DFT results

Compound	Symmetry	Theory	Result
Ba2SnBi3	Pnma	r2SCAN+rVV10	plasma frequency ωp 2.21 eV; Fermi velocity vF (rms) 4.57 ×10⁵ m/s; ρλ 48.8 ×10⁻¹⁶ Ω m²; lowest free-carrier plasma energy 1.26 eV; largest principal value of ωp 2.80 eV; resistivity × MFP along the best axis 32.0 ×10⁻¹⁶ Ω m²
Zn₄Rh₂La₃	#12	r²SCAN	plasma frequency ωp 3.57 eV; Fermi velocity vF (rms) 4.03 ×10⁵ m/s; ρλ 16.8 ×10⁻¹⁶ Ω m²; lowest free-carrier plasma energy 2.98 eV; largest principal value of ωp 4.20 eV; resistivity × MFP along the best axis 12.9 ×10⁻¹⁶ Ω m²
Al₂Mo	#63	r²SCAN	plasma frequency ωp 1.89 eV; Fermi velocity vF (rms) 2.66 ×10⁵ m/s; ρλ 39.9 ×10⁻¹⁶ Ω m²; lowest free-carrier plasma energy 1.69 eV; largest principal value of ωp 2.05 eV; resistivity × MFP along the best axis 36.9 ×10⁻¹⁶ Ω m²
Sc2TiInC	P4/mmm	r²SCAN	plasma frequency ωp 2.38 eV; Fermi velocity vF (rms) 3.01 ×10⁵ m/s; ρλ 26.5 ×10⁻¹⁶ Ω m²; lowest free-carrier plasma energy 2.31 eV; largest principal value of ωp 2.52 eV; resistivity × MFP along the best axis 25.2 ×10⁻¹⁶ Ω m²
Yb2Cr2C3	C2/m	r²SCAN	plasma frequency ωp 1.85 eV; Fermi velocity vF (rms) 1.89 ×10⁵ m/s; ρλ 29.3 ×10⁻¹⁶ Ω m²; lowest free-carrier plasma energy 0.99 eV; largest principal value of ωp 2.82 eV; resistivity × MFP along the best axis 13.3 ×10⁻¹⁶ Ω m²
CrVC	#14	r²SCAN	plasma frequency ωp 1.70 eV; Fermi velocity vF (rms) 1.64 ×10⁵ m/s; ρλ 30.0 ×10⁻¹⁶ Ω m²; lowest free-carrier plasma energy 1.60 eV; largest principal value of ωp 1.81 eV; resistivity × MFP along the best axis 26.9 ×10⁻¹⁶ Ω m²
Al₄Ag₁₁Mg₉	#65	r²SCAN	plasma frequency ωp 5.01 eV; Fermi velocity vF (rms) 8.00 ×10⁵ m/s; ρλ 16.8 ×10⁻¹⁶ Ω m²; lowest free-carrier plasma energy 4.63 eV; largest principal value of ωp 5.30 eV; resistivity × MFP along the best axis 14.1 ×10⁻¹⁶ Ω m²
Bi2ZrF11	Ibam	r²SCAN	plasma frequency ωp 1.50 eV; Fermi velocity vF (rms) 2.41 ×10⁵ m/s; ρλ 56.0 ×10⁻¹⁶ Ω m²; lowest free-carrier plasma energy 0.31 eV; largest principal value of ωp 1.87 eV; resistivity × MFP along the best axis 34.7 ×10⁻¹⁶ Ω m²
Ni₅Co₆Fe	#71	r²SCAN	plasma frequency ωp 6.37 eV; Fermi velocity vF (rms) 4.48 ×10⁵ m/s; ρλ 8.20 ×10⁻¹⁶ Ω m²; lowest free-carrier plasma energy 6.35 eV; largest principal value of ωp 6.38 eV; resistivity × MFP along the best axis 7.66 ×10⁻¹⁶ Ω m²
Sr2Mg3Au2	C2/m	r²SCAN	plasma frequency ωp 4.23 eV; Fermi velocity vF (rms) 6.40 ×10⁵ m/s; ρλ 19.1 ×10⁻¹⁶ Ω m²; lowest free-carrier plasma energy 3.38 eV; largest principal value of ωp 5.05 eV; resistivity × MFP along the best axis 14.4 ×10⁻¹⁶ Ω m²
Ga₂ZnSr₄	#139	r²SCAN	plasma frequency ωp 2.41 eV; Fermi velocity vF (rms) 3.71 ×10⁵ m/s; ρλ 33.5 ×10⁻¹⁶ Ω m²; lowest free-carrier plasma energy 1.58 eV; largest principal value of ωp 2.73 eV; resistivity × MFP along the best axis 26.8 ×10⁻¹⁶ Ω m²
Ni₂CaSi₃	#12	r²SCAN	plasma frequency ωp 3.85 eV; Fermi velocity vF (rms) 5.88 ×10⁵ m/s; ρλ 20.3 ×10⁻¹⁶ Ω m²; lowest free-carrier plasma energy 2.00 eV; largest principal value of ωp 5.64 eV; resistivity × MFP along the best axis 9.86 ×10⁻¹⁶ Ω m²
AlFe₄Hf₃	#123	r²SCAN	plasma frequency ωp 3.09 eV; Fermi velocity vF (rms) 4.18 ×10⁵ m/s; ρλ 23.8 ×10⁻¹⁶ Ω m²; lowest free-carrier plasma energy 1.20 eV; largest principal value of ωp 3.69 eV; resistivity × MFP along the best axis 17.3 ×10⁻¹⁶ Ω m²
La3AuO	Pnma	r2SCAN+rVV10	plasma frequency ωp 2.05 eV; Fermi velocity vF (rms) 2.64 ×10⁵ m/s; ρλ 32.8 ×10⁻¹⁶ Ω m²; lowest free-carrier plasma energy 1.86 eV; largest principal value of ωp 2.17 eV; resistivity × MFP along the best axis 29.8 ×10⁻¹⁶ Ω m²
CaMgBi3	Pbcm	r2SCAN+rVV10	plasma frequency ωp 3.98 eV; Fermi velocity vF (rms) 5.81 ×10⁵ m/s; ρλ 24.2 ×10⁻¹⁶ Ω m²; lowest free-carrier plasma energy 1.73 eV; largest principal value of ωp 5.51 eV; resistivity × MFP along the best axis 14.8 ×10⁻¹⁶ Ω m²
ordered Fe₂NiGe₀.₅Si₀.₅	#115	r²SCAN	plasma frequency ωp 5.84 eV; Fermi velocity vF (rms) 5.87 ×10⁵ m/s; ρλ 10.3 ×10⁻¹⁶ Ω m²; lowest free-carrier plasma energy 5.74 eV; largest principal value of ωp 5.90 eV; resistivity × MFP along the best axis 10.1 ×10⁻¹⁶ Ω m²
anti-Th3P4-type Pr₄As₃	-	r2SCAN+rVV10	plasma frequency ωp 2.52 eV; Fermi velocity vF (rms) 2.58 ×10⁵ m/s; ρλ 21.0 ×10⁻¹⁶ Ω m²
PtRhLaSb₂	#129	r²SCAN	plasma frequency ωp 3.11 eV; Fermi velocity vF (rms) 4.70 ×10⁵ m/s; ρλ 27.1 ×10⁻¹⁶ Ω m²; lowest free-carrier plasma energy 2.53 eV; largest principal value of ωp 3.37 eV; resistivity × MFP along the best axis 22.8 ×10⁻¹⁶ Ω m²
La2FeZnC	P4/mmm	r²SCAN	plasma frequency ωp 2.58 eV; Fermi velocity vF (rms) 2.82 ×10⁵ m/s; ρλ 24.6 ×10⁻¹⁶ Ω m²; lowest free-carrier plasma energy 1.95 eV; largest principal value of ωp 2.84 eV; resistivity × MFP along the best axis 20.9 ×10⁻¹⁶ Ω m²
Al₈Y₃Sr	#160	r²SCAN	plasma frequency ωp 3.27 eV; Fermi velocity vF (rms) 3.52 ×10⁵ m/s; ρλ 19.3 ×10⁻¹⁶ Ω m²; lowest free-carrier plasma energy 3.10 eV; largest principal value of ωp 3.34 eV; resistivity × MFP along the best axis 19.1 ×10⁻¹⁶ Ω m²
Y₂CBi	#194	r²SCAN	plasma frequency ωp 4.09 eV; Fermi velocity vF (rms) 7.32 ×10⁵ m/s; ρλ 25.3 ×10⁻¹⁶ Ω m²; lowest free-carrier plasma energy 1.02 eV; largest principal value of ωp 4.96 eV; resistivity × MFP along the best axis 17.5 ×10⁻¹⁶ Ω m²
PdIr₃Ba₂Sb₄	#115	r²SCAN	plasma frequency ωp 3.63 eV; Fermi velocity vF (rms) 4.51 ×10⁵ m/s; ρλ 18.2 ×10⁻¹⁶ Ω m²; lowest free-carrier plasma energy 2.42 eV; largest principal value of ωp 4.10 eV; resistivity × MFP along the best axis 13.7 ×10⁻¹⁶ Ω m²
Sc3GaS2	Immm	r²SCAN	plasma frequency ωp 3.04 eV; Fermi velocity vF (rms) 5.89 ×10⁵ m/s; ρλ 31.6 ×10⁻¹⁶ Ω m²; lowest free-carrier plasma energy 2.71 eV; largest principal value of ωp 3.39 eV; resistivity × MFP along the best axis 26.2 ×10⁻¹⁶ Ω m²
PtPd₂LaSi	#107	r²SCAN	plasma frequency ωp 3.91 eV; Fermi velocity vF (rms) 4.58 ×10⁵ m/s; ρλ 15.6 ×10⁻¹⁶ Ω m²; lowest free-carrier plasma energy 3.52 eV; largest principal value of ωp 4.60 eV; resistivity × MFP along the best axis 12.6 ×10⁻¹⁶ Ω m²
TiHfMg	#129	r²SCAN	plasma frequency ωp 2.83 eV; Fermi velocity vF (rms) 3.16 ×10⁵ m/s; ρλ 21.8 ×10⁻¹⁶ Ω m²; lowest free-carrier plasma energy 1.65 eV; largest principal value of ωp 3.26 eV; resistivity × MFP along the best axis 16.1 ×10⁻¹⁶ Ω m²
Mg2Hf3Zn2	Cmmm	r²SCAN	plasma frequency ωp 3.54 eV; Fermi velocity vF (rms) 3.81 ×10⁵ m/s; ρλ 17.1 ×10⁻¹⁶ Ω m²; lowest free-carrier plasma energy 2.69 eV; largest principal value of ωp 3.93 eV; resistivity × MFP along the best axis 13.2 ×10⁻¹⁶ Ω m²
IrNi₃La₃	#63	r²SCAN	plasma frequency ωp 2.34 eV; Fermi velocity vF (rms) 2.43 ×10⁵ m/s; ρλ 24.4 ×10⁻¹⁶ Ω m²; lowest free-carrier plasma energy 1.99 eV; largest principal value of ωp 2.68 eV; resistivity × MFP along the best axis 20.1 ×10⁻¹⁶ Ω m²
Al₄Au₃NiY₂	#115	r²SCAN	plasma frequency ωp 5.03 eV; Fermi velocity vF (rms) 6.12 ×10⁵ m/s; ρλ 12.3 ×10⁻¹⁶ Ω m²; lowest free-carrier plasma energy 4.07 eV; largest principal value of ωp 5.45 eV; resistivity × MFP along the best axis 10.3 ×10⁻¹⁶ Ω m²
Au₂Y₃La	#26	r²SCAN	plasma frequency ωp 2.35 eV; Fermi velocity vF (rms) 2.51 ×10⁵ m/s; ρλ 24.8 ×10⁻¹⁶ Ω m²; lowest free-carrier plasma energy 1.71 eV; largest principal value of ωp 2.91 eV; resistivity × MFP along the best axis 16.6 ×10⁻¹⁶ Ω m²
Zn₃AuPtIrZr₃	#174	r²SCAN	plasma frequency ωp 3.33 eV; Fermi velocity vF (rms) 4.06 ×10⁵ m/s; ρλ 19.4 ×10⁻¹⁶ Ω m²; lowest free-carrier plasma energy 2.48 eV; largest principal value of ωp 4.58 eV; resistivity × MFP along the best axis 11.1 ×10⁻¹⁶ Ω m²
Cu₃Rh₂Ba	#63	r²SCAN	plasma frequency ωp 2.70 eV; Fermi velocity vF (rms) 3.23 ×10⁵ m/s; ρλ 24.9 ×10⁻¹⁶ Ω m²; lowest free-carrier plasma energy 1.12 eV; largest principal value of ωp 4.10 eV; resistivity × MFP along the best axis 11.9 ×10⁻¹⁶ Ω m²
Bi₂Pd₈Te	#12	r²SCAN	plasma frequency ωp 4.03 eV; Fermi velocity vF (rms) 5.44 ×10⁵ m/s; ρλ 17.4 ×10⁻¹⁶ Ω m²; lowest free-carrier plasma energy 3.05 eV; largest principal value of ωp 4.62 eV; resistivity × MFP along the best axis 13.6 ×10⁻¹⁶ Ω m²